Simulation summary

[r2SCAN] V_O + H near the Si₄O₅N₂/Si(001) interface, within non-crystalline Si₄O₅N₂, 4.7 Å from interface no. 1 (remark: one site in one model; one charge is only metastable; the passivant doesn't stay bonded at the defect; the defect moves or rebonds away from this site; its rebonding leaves an atom further out short of a bond; its depth differs with its charge; the same calculation in HSE06 missed its lab check): (+3/+2) charge transition level above the Si VBM = -1.03 eV, (+3/+1) charge transition level above the Si VBM = -1.33 eV, (+2/+1) charge transition level above the Si VBM = -1.63 eV
[HSE06] interstitial O near the Si(110)/SiO₂ interface, 1.2 Å into Si, measured from interface 2, 2 Si bonds (q = 0), 2 Si bonds (q = -2) (remark: one site in one model; a metastable level; its rebonding leaves an atom further out short of a bond; a charge may be bound only by the small cell; this method missed its lab check): (-1/-2) charge transition level above the Si VBM = 1.03 eV, EC − Et (-1/-2, Si) = 0.09 eV, ε(-1/-2) − E_VBM, a-SiO₂ = 4.63 eV, conduction band minimum of amorphous SiO₂ minus the (-1/-2) charge transition level = 2.84 eV
[r2SCAN] V_Si with 2 H atoms added, near the interface of HfO₂ on Si(001), 3.1 Å deep in Si, interface 1, top HfO₂/Si(001) interface (remark: one site in one model; one charge is only metastable; the passivant doesn't stay bonded at the defect; includes a wider rearrangement of the stack; its depth differs with its charge; the same calculation in HSE06 missed its lab check): (+3/+2) charge transition level above the Si VBM = 0.88 eV, (+2/+1) charge transition level above the Si VBM = -1.05 eV
[r2SCAN] V_O near the HfSiO₄/Si(001) interface, d = 2.7 Å into a-HfSiO₄ from interface #1, Si(001) (upper face)/HfSiO₄, site CN = 2 (Hf) + 1 (Si) (remark: one site in one model; a metastable level in HSE06; includes a wider rearrangement of the stack; the same calculation in HSE06 missed its lab check): (+1/0) charge transition level above the Si VBM = 0.19 eV
[r2SCAN] V_Si near the interface of ZrO₂ over SiO₂ on Si(001), site coordinated to 4 Si in the Si layer, 1.7 Å below its upper (001) interface with SiO₂ (interface 1) (remark: one site in one model; one charge is only metastable; a nearby site is lower; a lower state of another sort isn't counted; includes a wider rearrangement of the stack; not converged with the cell's size; the same calculation in HSE06 missed its lab check): (-1/-2) charge transition level above the Si VBM = 1.40 eV
[HISS] a Si vacancy near the interface of Si3N4 on Si(001), 3.8 Å into the Si from interface 1, at a site bonded to 4 Si (remark: one site in one model; a metastable level in HSE06; includes a wider rearrangement of the stack; the same calculation in HSE06 missed its lab check): (+2/+1) charge transition level above the Si VBM = 0.28 eV